First-principles data

r2SCAN+rVV10 gives the reaction SiMe3(NEt2) → SiMe3* + NEt2* (with one of the surface's OH pulled off it and onto the Si, so that the unit has no bond to the surface; SiMe3(NEt2) = (diethylamino)trimethylsilane) on amorphous HfO2 with 6.7 OH/nm² (1.19 nm² of surface per supercell) (remark: one patch of a glass that a learned potential made) a qB(reacting Hf, TS) from Bader charge analysis of 2.73 e, a qB(reacting O, TS) from Bader charge analysis of -1.43 e, a qB(reacting Si, TS) from Bader charge analysis of 2.96 e and a qB(reacting N, TS) from Bader charge analysis of -1.23 e.
optB88-vdW//r2SCAN+rVV10 gives the reaction [C4H9S]* + Ru(acac)2(CO)2 → [C4H9S]Ru(acac)2(CO)* + CO (Ru(acac)2(CO)2 = bis(acetylacetonato)dicarbonylruthenium) at a full inhibitor layer of butanethiol (bound by BuSH → C4H9S* + ½ H2; 5.7 per nm²), less one molecule per cell, on bare Ru(0001) (1.57 nm² cell) (remark: not checked against measurements; from a constrained structure, not a true saddle) a ΔE‡ relative to the separated reactants of 3.76 eV and an ETS − EIS, with the adsorbed state as initial state (IS) of 4.83 eV.
r2SCAN+rVV10 predicts that the reaction C4H7O* + H2O → butanal + OH* at a full inhibitor layer of butanal (bound by butanal → C4H7O* + ½ H2; 5.4 per nm²) on bare Pt(111) (1.67 nm² cell) (remark: this method missed its lab check on layers' densities and losses; other bonds change too) has an overall reaction energy, separated reactants to separated products of 1.83 eV and a desorption energy E_des of the gas-phase product of 0.98 eV.
rev-vdW-DF2//r2SCAN+rVV10 predicts that the reaction MoO2Cl2 → MoO2Cl* + Cl* at a full inhibitor layer of (dimethylamino)dimethyl(octyl)silane (bound by SiMe2(nOct)(NMe2) → SiC12H28N* + ½ H2; 2.6 per nm²) on clean (110) surface of molybdenum (1.54 nm² of surface per supercell) (remark: not checked against measurements; other bonds change too; the inhibitors move aside, over an unknown barrier) has an energy change of reaction from isolated reactants to adsorbed products of -3.37 eV.
r2SCAN+rVV10 predicts that the reaction MoCl5 → MoCl4* + Cl* at a full inhibitor layer of FC6H4NH2 (bound by FC6H4NH2 + OH* → C6H5NF* + H2O; 3.6 per nm²), less one molecule per cell, on amorphous Al2O3 with 7.2 OH/nm² (1.11 nm² of surface per supercell) (remark: not checked against measurements; an unconfirmed saddle; one patch of a glass that a learned potential made; the slab has a lower form) has a ΔE‡ relative to the separated reactants of -0.71 eV, an ETS − EIS, with the adsorbed state as initial state (IS) of 0.84 eV and a shift of the transition-state energy by the inhibitor, inhibited less uninhibited surface, each at its best site of 1.05 eV.
transition-state theory on rev-vdW-DF2//r2SCAN+rVV10 predicts that the reaction N-H* + RuCp2 → N-Ru(C5H5)* + CpH (RuCp2 = bis(cyclopentadienyl)ruthenium) on TiN(111), with a full layer of NH in the places of the next N (0.93 nm² cell, gas at 10 Pa) (remark: this method missed its lab check on sticking probabilities) has a log10 of net reaction events per site per second at 150 °C, disregarding competing reactions of -28.6, a log10 of net reaction events per site per second at 250 °C, disregarding competing reactions of -23.0, a log10 of net reaction events per site per second at 350 °C, disregarding competing reactions of -19.1 and a log10 of net reaction events per site per second at 450 °C, disregarding competing reactions of -16.3.
transition-state theory on rev-vdW-DF2//r2SCAN+rVV10 predicts that the reaction MoCl5 → MoCl4* + Cl* at a full inhibitor layer of octylphosphonic acid (bound by OctPO3H2 → PC8H18O3* + ½ H2; 5.4 per nm²) on clean (110) surface of tungsten (surface cell area 1.48 nm², p = 10 Pa) (remark: not checked against measurements; an inhibitor lifts off the surface, over an unknown barrier; each molecule is taken to wait as the bound ion; from a constrained structure, not a true saddle; includes a rearrangement of the surface; the inhibitors move aside, over an unknown barrier; the top may be a constrained point on the way into the layer; with estimated vibrations) has a base-10 logarithm of the reverse rate coefficient in s⁻¹ at 400 °C of -3.5 and a decadic logarithm of the reaction probability per incident molecule at 400 °C of -10.6.
ωB97M-V//r2SCAN+rVV10 gives the reaction Si-H* + Ru(EtCp)2 → Si-Ru(EtCp)* + EtCpH (Ru(EtCp)2 = bis(ethylcyclopentadienyl)ruthenium) on (0001) face of beta-Si3N4 carrying 6.0 silicon-hydrogen bonds and 6.0 NH groups per square nanometre (1.50 nm² of surface per supercell) (remark: r2SCAN+rVV10 missed its lab check on barriers) an ETS − EIS, with the adsorbed state as initial state (IS) of 3.18 eV and a ΔE‡ relative to the separated reactants of 2.29 eV.
optB88-vdW//r2SCAN+rVV10 gives the reaction Ru(chd)(CO)3 → Ru(CO)3* + chd* (Ru(chd)(CO)3 = tricarbonyl(1,3-cyclohexadiene)ruthenium) at a full inhibitor layer of pyridine (bound by pyridine → C5H4N* + ½ H2; 4.7 per nm²) on clean (111) surface of copper (1.48 nm² of surface per supercell) (remark: not checked against measurements; a surface atom is drawn up, over an unknown barrier; from a constrained structure, not a true saddle) a ΔE‡ relative to the separated reactants of 2.74 eV, an ETS − EIS, with the adsorbed state as initial state (IS) of 3.32 eV and a shift of the transition-state energy by the inhibitor, inhibited less uninhibited surface, each at its best site of 3.36 eV.
transition-state theory on ωB97M-V//r2SCAN+rVV10 predicts that the reaction O-H* + Cu(hfac)2 → O-Cu(hfac)* + Hhfac (Cu(hfac)2 = bis(hexafluoroacetylacetonato)copper) at a full inhibitor layer of (dimethylamino)trimethylsilane (bound by SiMe3(NMe2) + H* → SiC3H9* + C2H7N; 0.7 per nm²) on methylated amorphous SiO2 with 2.8 Si-CH3/nm² and 1.4 OH/nm² (model of SiOCH) (surface cell area 1.45 nm², p = 10 Pa) (remark: not checked against measurements; no saddle was found; one patch of a glass that a learned potential made; the products lie above the transition state; the slab may have a lower form; with estimated vibrations) has a decadic logarithm of the reaction probability per incident molecule at 250 °C of -11.1.
transition-state theory on rev-vdW-DF2//r2SCAN+rVV10 predicts that the reaction MoCl5 → MoCl4* + Cl* at a full inhibitor layer of butylphosphonic acid (bound by BuPO3H2 → PC4H10O3* + ½ H2; 5.2 per nm²), less one molecule per cell, on pristine cubic TaN(100), distorted (surface cell area 1.54 nm², p = 10 Pa) (remark: not checked against measurements; each molecule is taken to wait as the bound ion; from a constrained structure, not a true saddle; its electronic state is in doubt; the adsorbed precursor is ionized, so this holds only at about one per cell; the ideal slab's distortion is peculiar to this cell; the product can fall back, so it assumes a further step that takes 1 s; the reference layer relaxed to a lower form; the top may be a constrained point on the way into the layer; with estimated vibrations) has a log10 of net reaction events per site per second at 250 °C, disregarding competing reactions of -4.0, a log10 of net reaction events per site per second at 400 °C, disregarding competing reactions of -3.9 and a log10 of net reaction events per site per second at 550 °C, disregarding competing reactions of -5.5.
transition-state theory on r2SCAN+rVV10 gives the reaction Ru(acac)2(CO)2 → RuC12H14O6* (in which its C bonds to the surface's O; Ru(acac)2(CO)2 = bis(acetylacetonato)dicarbonylruthenium) on amorphous TiO2 with 4.1 OH/nm² (surface cell area 1.46 nm², p = 10 Pa) (remark: this method missed its lab check on sticking probabilities; a lower, reacted state exists; one patch of a glass that a learned potential made; the product can fall back, so it assumes a further step that takes 1 s; with estimated vibrations) a log10 of net reaction events per site per second at 150 °C, disregarding competing reactions of -11.4, a log10 of net reaction events per site per second at 250 °C, disregarding competing reactions of -12.6, a log10 of net reaction events per site per second at 350 °C, disregarding competing reactions of -13.4 and a log10 of net reaction events per site per second at 450 °C, disregarding competing reactions of -13.9.
transition-state theory on r2SCAN+rVV10 gives HfCl4 adsorbed on a full inhibitor layer of acetylacetone (enol) (bound by Hacac + OH* → C5H7O2* + H2O; 2.8 per nm²), less one molecule per cell, on Cu2O(100) with 5.6 bridging OH per nm² (a model of copper's native oxide) (1.43 nm² cell) (remark: not checked against measurements; with estimated vibrations) an Arrhenius activation energy of molecular desorption at 250 °C of 1.99 eV, a log10 of the pre-exponential for desorption of the adsorbed molecule without reaction, in s⁻¹, at 250 °C of 17.1, a log10 of the rate constant for non-dissociative desorption in s⁻¹ at 150 °C of -6.5, a log10 of the rate constant for non-dissociative desorption in s⁻¹ at 250 °C of -2.0 and a log10 of the rate constant for non-dissociative desorption in s⁻¹ at 350 °C of 1.1.
transition-state theory on rev-vdW-DF2//r2SCAN+rVV10 gives the reaction N-H* + MoOCl4 → N-MoOCl3* + HCl on Si(100)-(2×1), with one NH2 and one H on each dimer, and every NH2 on the same side of the row (1.18 nm² cell, gas at 10 Pa) (remark: this method missed its lab check on sticking probabilities; the adsorbed by-product has given its proton to another atom; the path was followed in a higher electronic state) a base-10 logarithm of the reverse rate coefficient in s⁻¹ at 250 °C of 5.3.
transition-state theory on r2SCAN+rVV10 predicts that the reaction [C4H7O]* + Hf(NMe2)4 → NMe2* + [C4H7O]Hf(NMe2)3* (Hf(NMe2)4 = tetrakis(dimethylamido)hafnium) at a full inhibitor layer of butanal (bound by butanal → C4H7O* + H*; 3.8 per nm²) on bare C54-TiSi2(001) (1.57 nm² cell, gas at 10 Pa) (remark: not checked against measurements; from a constrained structure, not a true saddle; the slab has a lower form; with estimated vibrations) has a log10 of the surface reaction rate constant relative to the adsorbed state, k in s⁻¹, T = 250 °C of -6.1.
transition-state theory on rev-vdW-DF2//r2SCAN+rVV10 gives the reaction O-H* + Hf(MeCp)2Me2 → O-Hf(MeCp)2Me* + CH4 (Hf(MeCp)2Me2 = dimethylbis(methylcyclopentadienyl)hafnium) on native oxide of molybdenum, modeled as amorphous MoO3 with 4.1 OH per nm² (surface cell area 1.46 nm², p = 10 Pa) (remark: this method missed its lab check on sticking probabilities; from a constrained structure, not a true saddle; one patch of a glass that a learned potential made; with estimated vibrations) an Arrhenius parameter Ea for the rate constant from the adsorbed state at 250 °C of 0.34 eV, a log10 of the surface reaction rate constant relative to the adsorbed state, k in s⁻¹, T = 250 °C of 8.7 and a decadic logarithm of the reaction probability per incident molecule at 250 °C of -2.2.